DFT results

crystal  theory  remark  result
melt-quenched amorphous Se44Ge26As17Sb13  r²SCAN+rVV10  a learned potential made the glass  constant-volume specific heat (harmonic approximation, 500 K) 0.298 J/(g K); constant-volume specific heat (harmonic approximation, 600 K) 0.300 J/(g K)
melt-quenched amorphous ZrO2-BaO (molar ratio 60:40)  r²SCAN+rVV10  a learned potential made the glass  constant-volume specific heat (harmonic approximation, 100 K) 0.185 J/(g K); constant-volume specific heat (harmonic approximation, 150 K) 0.263 J/(g K); constant-volume specific heat (harmonic approximation, 200 K) 0.319 J/(g K); constant-volume specific heat (harmonic approximation, 250 K) 0.358 J/(g K); constant-volume specific heat (harmonic approximation, 300 K) 0.386 J/(g K); constant-volume specific heat (harmonic approximation, 400 K) 0.421 J/(g K)
amorphous Ge30Ga15Se55  r²SCAN+rVV10  a learned potential made the glass  constant-volume specific heat (harmonic approximation, 500 K) 0.323 J/(g K); constant-volume specific heat (harmonic approximation, 600 K) 0.325 J/(g K)
a-Co90Zr10  r²SCAN  a learned potential made the glass  constant-volume specific heat (harmonic approximation, 500 K) 0.390 J/(g K); constant-volume specific heat (harmonic approximation, 600 K) 0.394 J/(g K)
melt-quenched amorphous Se73Sb27  r²SCAN+rVV10  a learned potential made the glass  constant-volume specific heat (harmonic approximation, 500 K) 0.272 J/(g K); constant-volume specific heat (harmonic approximation, 600 K) 0.273 J/(g K)
melt-quenched amorphous Te89Ge11  r²SCAN+rVV10  a learned potential made the glass  constant-volume specific heat (harmonic approximation, 100 K) 0.172 J/(g K); constant-volume specific heat (harmonic approximation, 150 K) 0.189 J/(g K); constant-volume specific heat (harmonic approximation, 200 K) 0.195 J/(g K); constant-volume specific heat (harmonic approximation, 250 K) 0.199 J/(g K); constant-volume specific heat (harmonic approximation, 300 K) 0.201 J/(g K); constant-volume specific heat (harmonic approximation, 400 K) 0.202 J/(g K)
melt-quenched amorphous Ta2O5-Lu2O3-Al2O3 (molar ratio 54:35:11)  r²SCAN+rVV10  a learned potential made the glass  constant-volume specific heat (harmonic approximation, 100 K) 0.127 J/(g K); constant-volume specific heat (harmonic approximation, 150 K) 0.185 J/(g K); constant-volume specific heat (harmonic approximation, 200 K) 0.230 J/(g K); constant-volume specific heat (harmonic approximation, 250 K) 0.264 J/(g K); constant-volume specific heat (harmonic approximation, 300 K) 0.290 J/(g K); constant-volume specific heat (harmonic approximation, 400 K) 0.324 J/(g K)
melt-quenched amorphous Zn0.7In0.3O1.15  r²SCAN+rVV10  a learned potential made the glass  constant-volume specific heat (harmonic approximation, 100 K) 0.209 J/(g K); constant-volume specific heat (harmonic approximation, 150 K) 0.296 J/(g K); constant-volume specific heat (harmonic approximation, 200 K) 0.361 J/(g K); constant-volume specific heat (harmonic approximation, 250 K) 0.407 J/(g K); constant-volume specific heat (harmonic approximation, 300 K) 0.439 J/(g K); constant-volume specific heat (harmonic approximation, 400 K) 0.479 J/(g K)
melt-quenched amorphous Hf0.78Si0.22O0.8N0.8  r²SCAN+rVV10  a learned potential made the glass  constant-volume specific heat (harmonic approximation, 100 K) 0.114 J/(g K); constant-volume specific heat (harmonic approximation, 150 K) 0.168 J/(g K); constant-volume specific heat (harmonic approximation, 200 K) 0.212 J/(g K); constant-volume specific heat (harmonic approximation, 250 K) 0.246 J/(g K); constant-volume specific heat (harmonic approximation, 300 K) 0.273 J/(g K); constant-volume specific heat (harmonic approximation, 400 K) 0.309 J/(g K)
melt-quenched amorphous Se55Sb27As18  r²SCAN+rVV10  a learned potential made the glass  constant-volume specific heat (harmonic approximation, 100 K) 0.207 J/(g K); constant-volume specific heat (harmonic approximation, 150 K) 0.240 J/(g K); constant-volume specific heat (harmonic approximation, 200 K) 0.255 J/(g K); constant-volume specific heat (harmonic approximation, 250 K) 0.263 J/(g K); constant-volume specific heat (harmonic approximation, 300 K) 0.267 J/(g K); constant-volume specific heat (harmonic approximation, 400 K) 0.272 J/(g K)
melt-quenched amorphous TiO2-Al2O3 (molar ratio 84.4:15.6)  r²SCAN+rVV10  a learned potential made the glass  constant-volume specific heat (harmonic approximation, 100 K) 0.232 J/(g K); constant-volume specific heat (harmonic approximation, 150 K) 0.390 J/(g K); constant-volume specific heat (harmonic approximation, 200 K) 0.521 J/(g K); constant-volume specific heat (harmonic approximation, 250 K) 0.623 J/(g K); constant-volume specific heat (harmonic approximation, 300 K) 0.699 J/(g K); constant-volume specific heat (harmonic approximation, 400 K) 0.799 J/(g K)
melt-quenched amorphous Si0.71B0.2Al0.09O1.35N0.34  r²SCAN+rVV10  a learned potential made the glass  constant-volume specific heat (harmonic approximation, 100 K) 0.249 J/(g K); constant-volume specific heat (harmonic approximation, 150 K) 0.404 J/(g K); constant-volume specific heat (harmonic approximation, 200 K) 0.539 J/(g K); constant-volume specific heat (harmonic approximation, 250 K) 0.655 J/(g K); constant-volume specific heat (harmonic approximation, 300 K) 0.754 J/(g K); constant-volume specific heat (harmonic approximation, 400 K) 0.906 J/(g K)
melt-quenched amorphous Se52Ge28As10Si10  r²SCAN+rVV10  a learned potential made the glass  constant-volume specific heat (harmonic approximation, 500 K) 0.339 J/(g K); constant-volume specific heat (harmonic approximation, 600 K) 0.341 J/(g K)
melt-quenched amorphous Se54Ga26Ge20  r²SCAN+rVV10  a learned potential made the glass  constant-volume specific heat (harmonic approximation, 100 K) 0.227 J/(g K); constant-volume specific heat (harmonic approximation, 150 K) 0.274 J/(g K); constant-volume specific heat (harmonic approximation, 200 K) 0.296 J/(g K); constant-volume specific heat (harmonic approximation, 250 K) 0.308 J/(g K); constant-volume specific heat (harmonic approximation, 300 K) 0.315 J/(g K); constant-volume specific heat (harmonic approximation, 400 K) 0.322 J/(g K)
amorphous Si57C37H6 at 2.329 g/cm³  r²SCAN+rVV10  a learned potential made the glass  constant-volume specific heat (harmonic approximation, 500 K) 0.997 J/(g K); constant-volume specific heat (harmonic approximation, 600 K) 1.05 J/(g K)
melt-quenched amorphous Ga2O3-La2O3-TeO2 (molar ratio 14.8:14.2:71)  r²SCAN+rVV10  a learned potential made the glass  constant-volume specific heat (harmonic approximation, 500 K) 0.431 J/(g K); constant-volume specific heat (harmonic approximation, 600 K) 0.444 J/(g K)